First-principles data

1. substitutional C on an O site with added H near the amorphous Al₂O₃/amorphous InGaZn₄O₇ interface, 1.9 angstroms inside the InGaZn₄O₇ (amorphous) from interface 1: HSE (remark: one site in one model; includes a wider rearrangement of the stack; not checked against measurements) H dissociation energy to interstitial H 6.9 Å into a-InGaZn₄O₇, EF at the CBM of a-InGaZn₄O₇ -0.37 eV